Computed values

Within HSE, the point defect Mn_Ge in diamond-cubic Ge (at the measured lattice, charge -2, spin 5/2, about Td symmetry, nucleus: Ge with 3 Ge at 2.43 to 2.44 Å and 1 Mn at 2.46 Å, 2.46 Å from the atom with the most spin, mean of 4 alike) is found to have a N↑ − N↓ in the atom's Voronoi cell of -0.003 electrons, a s-orbital spin population in the atom's PAW sphere of -0.008 electrons, a local p-channel spin population (PAW-sphere projection) of -0.034 electrons and an atomic d spin population ρ_d (PAW sphere) of 0.009 electrons.

Within PBEsol on HSE06 geometries, F on C's site next to Si on C's site in 4H-SiC (space group P63mc) (4H polytype, charge 0, spin 1/2, on the quasi-cubic site of C and the quasi-cubic site of C, about C1 symmetry, nucleus: Si with 3 C at 1.86 to 1.88 Å, with the most spin) is found to have a N↑ − N↓ in the atom's Voronoi cell of 0.338 electrons.

Within r2SCAN on HSE06 geometries, the Ca_Hf-Ti_Hf complex in m-HfO₂ (charge -1, spin 1/2, about C1 symmetry, nucleus: Ti with 6 O at 1.84 to 2.16 Å, part of the defect, 2.78 Å from the atom with the most spin) (remark: this charge is never the stable one) is found to have a N↑ − N↓ in the atom's Voronoi cell of -0.022 electrons.

The Cl_O-Ga_Zr complex in monoclinic ZrO₂ (space group No. 14) (charge -1, spin 1/2, on the O site with 3 Zr at a mean 2.09 Å, about C1 symmetry, nucleus: O with 4 Zr at 2.12 to 2.30 Å, 2.12 Å from the atom with the most spin) was studied in r2SCAN on HSE06 geometries (remark: this charge is never the stable one), where its N↑ − N↓ in the atom's Voronoi cell equals 0.068 electrons.

A vacancy of O next to a vacancy of Y in cubic Y2O3 (space group Ia-3) (charge -2, spin 1/2, on the Y site with 6 O at a mean 2.28 Å, about C1 symmetry, nucleus: Y with 5 O at 2.22 to 2.30 Å, 4.2 Å from the atom with the most spin) was studied in PBEsol on HSE06 geometries, where its N↑ − N↓ in the atom's Voronoi cell equals 0.246 electrons.

The N_P-Hᵢ complex in zinc-blende InP (space group No. 216) (charge 0, spin 1/2, about C3v symmetry, nucleus: P with 4 In at 2.56 to 2.59 Å, 4.92 Å from the atom with the most spin, mean of 6 alike) was studied in HSE, where its N↑ − N↓ in the atom's Voronoi cell equals 0.006 electrons and its local p-channel spin population (PAW-sphere projection) equals 0.002 electrons.

The point defect Zn_Si in zinc-blende Si₀.₅Ge₀.₅ (an ordered alloy, charge -1, spin 1/2, about Cs symmetry, nucleus: Ge with 4 Si at 2.40 to 2.41 Å, 3.89 Å from the atom with the most spin) was studied in DD-PBE0 on HSE06 geometries (remark: probably depends on the cell's size), where its N↑ − N↓ in the atom's Voronoi cell equals 0.025 electrons.

The Al_Si-Se_Si complex in diamond cubic Si (space group No. 227) (charge 0, spin 1/2, about C3v symmetry, nucleus: Se with 3 Si at 2.50 to 2.51 Å and 1 Al at 2.55 Å, part of the defect, 2.5 Å from the atom with the most spin) was studied in PBEsol on HSE06 geometries (remark: probably depends on the cell's size), where its N↑ − N↓ in the atom's Voronoi cell equals 0.041 electrons.

Within DD-PBE0 on HSE06 geometries, the Ga_As-S_As complex in ZB GaAs (charge +1, spin 1, about Cs symmetry, nucleus: Ga with 1 Ga at 2.39 Å, 2 As at 2.47 Å and 1 S at 2.50 Å, 2.39 Å from the atom with the most spin) (remark: the ground state is unsure) is found to have a N↑ − N↓ in the atom's Voronoi cell of 0.013 electrons.

Within HSE, the Hf_La-Hf_La complex in hexagonal La₂O₃ (space group No. 164) (charge +1, spin 1/2, about C1 symmetry, nucleus: Hf with 5 O at 2.02 to 2.12 Å, part of the defect and with the most spin) (remark: this charge is never the stable one) is found to have a N↑ − N↓ in the atom's Voronoi cell of 0.128 electrons, a s-orbital spin population in the atom's PAW sphere of 0.001 electrons, a local p-channel spin population (PAW-sphere projection) of 0.003 electrons and an atomic d spin population ρ_d (PAW sphere) of 0.060 electrons.

Within r2SCAN on HSE06 geometries, the Al_Ga-Mn_Ga complex in wurtzite GaN (space group No. 186) (charge +1, spin 3/2, about C1 symmetry, nucleus: Mn with 4 N at 1.87 to 1.93 Å, part of the defect and with the most spin) is found to have a N↑ − N↓ in the atom's Voronoi cell of 2.905 electrons.

The Sc_Hf-Si_Hf complex in ordered Hf₀.₅Zr₀.₅O₂ (space group No. 7) (polar orthorhombic phase, Hf and Zr in alternate (001) planes, charge 0, spin 1/2, about C1 symmetry, nucleus: Si with 6 O at 1.76 to 1.88 Å, part of the defect, 1.76 Å from the atom with the most spin) was studied in r2SCAN on HSE06 geometries (remark: a lower, rearranged state exists), where its N↑ − N↓ in the atom's Voronoi cell equals -0.013 electrons.